β-Ga2O3, complex of Li incorporated on the Ga sublattice and Li incorporated on the Ga sublattice, charge -1, spin 1/2, on the Ga site with 4 O at a mean 1.84 Å and the Ga site with 4 O at a mean 1.84 Å, about C2 symmetry, nucleus: Ga with 6 O at 1.94 to 2.10 Å, 1.94 Å from the atom with the most spin, mean of 2 alike
functional: r2SCAN on HSE06 geometries
⁶⁹Ga quadrupolar coupling constant C_Q: 13.6 MHz
integrated spin magnetization in the atom's Voronoi volume: -0.004 electrons

wurtzite GaN, complex of Li incorporated on the Ga sublattice and a N vacancy, charge 0, spin 1/2, about Cs symmetry, nucleus: Ga with 4 N at 1.93 to 1.98 Å, 6.21 Å from the atom with the most spin
functional: r2SCAN on HSE06 geometries
remark: this charge is never the stable one
⁶⁹Ga quadrupolar coupling constant C_Q: 9.38 MHz
integrated spin magnetization in the atom's Voronoi volume: 0.003 electrons